Formula; Space group; System; Functional; Remark; Result
CdCo2O3; P3m1, No. 156; 16 GPa; DFT (PBEsol); -; "density of states within about 0.2 eV of the Fermi energy 0.762 states/eV per atom; maximum site-projected spin moment 2.116 μB"
O4RuV; Cmmm, No. 65; in the RuNbO4 lattice; DFT-LDA; -; "density of states within about 0.2 eV of the Fermi energy 0.965 states/eV per atom; spin polarisation of the electronic states near the Fermi level 21.95 %; maximum site-projected spin moment 0.384 μB"
CuMg4As3; P-6m2; -; PBE+D3; -; density of states within about 0.2 eV of the Fermi energy 0.167 states/eV per atom
C3Ge5Si2; R3m, No. 160; shear strain of +1.2% between the [0001] and [11-20] directions; PBE+D3(BJ); -; density of states within about 0.2 eV of the Fermi energy 0.175 states/eV per atom
V2O5; I4/mmm; on the lattice of Ta2O5; DFT (PBEsol); -; density of states within about 0.2 eV of the Fermi energy 0.389 states/eV per atom
W2VGe2Si4; C2/m; -; MS2; -; density of states within about 0.2 eV of the Fermi energy 0.308 states/eV per atom
Hf2InZr3; P-6m2, No. 187; -; rSCAN; -; density of states within about 0.2 eV of the Fermi energy 0.748 states/eV per atom
B2Ga2W; Imm2, No. 44; ε_biax = -2.4% in the (100) plane, all other strains zero; DFT (PBE); doubtful; "density of states within about 0.2 eV of the Fermi energy 0.051 states/eV per atom; E_strained − E_unstrained 20.06 meV per atom"
HfS6SnTa; P3m1, No. 156; -; PBE+D3(BJ); -; density of states within about 0.2 eV of the Fermi energy 0.256 states/eV per atom
KLaS6Sn2; P4/mmm, No. 123; -; DFT (PBEsol); -; density of states within about 0.2 eV of the Fermi energy 0.176 states/eV per atom
rocksalt AsIn; Fm-3m, No. 225; ε_biax = +1.6% in the (111) plane, all other strains zero; SCAN; -; "density of states within about 0.2 eV of the Fermi energy 0.554 states/eV per atom; average Fermi velocity 8.359 10⁵ m/s; E_strained − E_unstrained 5.168 meV per atom; mean in-plane stress (negative in compression) 2.406 GPa"
CuRh; Cmmm, No. 65; 12 GPa; DFT (PBEsol); -; "density of states within about 0.2 eV of the Fermi energy 1.196 states/eV per atom; average Fermi velocity 3.611 10⁵ m/s"
Hf2Ti3C5; R-3m; +1% biaxial strain in the (0001) plane; DFT (r2SCAN); -; "density of states within about 0.2 eV of the Fermi energy 0.137 states/eV per atom; E_strained − E_unstrained 3.751 meV per atom; mean in-plane stress (negative in compression) 5.455 GPa"
C2Cr2TiW; P4mm, No. 99; -; DFT (r2SCAN); -; density of states within about 0.2 eV of the Fermi energy 0.573 states/eV per atom
zincblende BiGa; -; uniaxially strained by +1.6% along [001]; DFT (PBEsol); doubtful: the k-mesh, or the interpolation on it, may be too coarse; density of states within about 0.2 eV of the Fermi energy 0.112 states/eV per atom
As4Fe3Mg3; P-43m, No. 215; -; DFT (PBEsol); "not the ground state; doubtful"; density of states within about 0.2 eV of the Fermi energy 0.643 states/eV per atom
Ag2Co; Fm-3m, No. 225; -; optB86b-vdW; doubtful: the average over energy may be far from the value at the Fermi level itself, and can even change the other way; density of states within about 0.2 eV of the Fermi energy 1.640 states/eV per atom
O3V2; R-3m, No. 166; -; TPSS; -; density of states within about 0.2 eV of the Fermi energy 0.405 states/eV per atom
Pt3Cd3Ga2; Pmm2; -; r2SCAN+rVV10; -; density of states within about 0.2 eV of the Fermi energy 0.309 states/eV per atom
Co3Cu2; P3m1; -2% biaxial strain in the (0001) plane; DFT (PBEsol); -; "density of states within about 0.2 eV of the Fermi energy 0.821 states/eV per atom; spin polarisation of the electronic states near the Fermi level -58.49 %; maximum site-projected spin moment 1.585 μB"
NiSi4Ti2Zr; Pm, No. 6; shear strain of +4.5% between the [100] and [010] directions; DFT-LDA; -; density of states within about 0.2 eV of the Fermi energy 0.591 states/eV per atom
Hf3InN4; Pm-3m, No. 221; -; DFT (PBE); -; "density of states within about 0.2 eV of the Fermi energy 0.278 states/eV per atom; Voigt–Reuss–Hill shear modulus 108.5 GPa; Hill-averaged Young's modulus 279.9 GPa; C11 428.8 GPa; C12 118.3 GPa; C44 85.11 GPa"
CrB-type CaSi; Cmcm, No. 63; -; DFT (PBE); -; "density of states within about 0.2 eV of the Fermi energy 0.453 states/eV per atom; average Fermi velocity 3.740 10⁵ m/s"
GeSnZn6; Pmm2, No. 25; in the Cu6SnGe lattice; DFT (r2SCAN); -; density of states within about 0.2 eV of the Fermi energy 0.280 states/eV per atom
MoTi; Pm-3m, No. 221; -; WC; -; "density of states within about 0.2 eV of the Fermi energy 1.716 states/eV per atom; average Fermi velocity 4.176 10⁵ m/s; structural energy difference relative to the Cmmm form 43.42 meV per atom"
IrLi; P-6m2, No. 187; shear strain of +2.25% between the [0001] and [11-20] directions; DFT (PBE); -; "density of states within about 0.2 eV of the Fermi energy 0.667 states/eV per atom; E_strained − E_unstrained 0.550 meV per atom; τ_shear 0.576 GPa"
AuIn2Pd2; P3m1, No. 156; -; rev-vdW-DF2; -; density of states within about 0.2 eV of the Fermi energy 0.388 states/eV per atom
TiVC2; R-3m; +1% biaxial strain in the (11-20) plane; vdW-DF; -; "density of states within about 0.2 eV of the Fermi energy 0.439 states/eV per atom; average Fermi velocity 3.912 10⁵ m/s"
VW3; Cmmm; +0.5% biaxial strain in the (001) plane; PBE+SOC; -; density of states within about 0.2 eV of the Fermi energy 0.462 states/eV per atom
Al3CuNb2Ru4; Amm2, No. 38; +1.6% isotropic strain within the (010) plane; DFT (r2SCAN); -; "density of states within about 0.2 eV of the Fermi energy 0.458 states/eV per atom; E_strained − E_unstrained 6.996 meV per atom; mean in-plane stress (negative in compression) 4.861 GPa"
Se3TeZr2; Cm, No. 8; -1% isotropic strain within the (100) plane; DFT-LDA; doubtful; density of states within about 0.2 eV of the Fermi energy 0.173 states/eV per atom
1T-Se2Ti; P-3m1, No. 164; -; DFT-LDA; -; "density of states within about 0.2 eV of the Fermi energy 0.336 states/eV per atom; average Fermi velocity 4.466 10⁵ m/s"